First-principles data

HSE06 gives Al8Fe9In4 (space group P1, no. 1) a magnetic moment of 0.97 μB/atom. PBEsol predicts that Ga2CrAlO6 (space group R3) has a magnetic moment of 0.30 μB/atom.